Simulation summary

CoRu8 (I4/mmm); HISS; density of states within about 0.2 eV of the Fermi energy 0.789 states/eV per atom
Ti₂TaSiC₄ (No. 156); WC; density of states within about 0.2 eV of the Fermi energy 0.353 states/eV per atom
La₅As₄P (No. 139); AM05; density of states within about 0.2 eV of the Fermi energy 0.099 states/eV per atom
CoRuVSi₃ (No. 25); r2SCAN; density of states within about 0.2 eV of the Fermi energy 0.495 states/eV per atom